{"compound": "zinc-blende silicon carbide", "system": "point defect Cu_C, q = +3, Cu relaxed into a vacancy–Cu_i-like complex, phonon–electron scattering omitted, n_def = 1 × 10^20 cm^-3", "method": "HSE06 (partly with r²SCAN force constants) + T-matrix and Boltzmann transport", "remark": "the same calculation in r2SCAN missed its lab check on dopants that give free carriers; may not be converged in the phonon mesh; from a small supercell, whose images affect the defect strongly", "lattice thermal conductivity at 300 K with defect scattering from the mass difference only [W/mK]": 265}